First-principles data

PET-OMAD-S (machine-learned potential) run on HgCd2S2Te (space group P3m1, no. 156) finished: B0 = 51 GPa